Calculations on GaZr2Sb3 in No. 115 with r2SCAN yield a Zr 4d projected DOS at the Fermi level (states/eV per Zr atom) of 0.53, a Ga 4s projected DOS at the Fermi level (states/eV per Ga atom) of 0.043, a Ga 4p projected DOS at the Fermi level (states/eV per Ga atom) of 0.23, a Sb 5s projected DOS at the Fermi level (states/eV per Sb atom) of 0.009 and a Sb 5p projected DOS at the Fermi level (states/eV per Sb atom) of 0.17.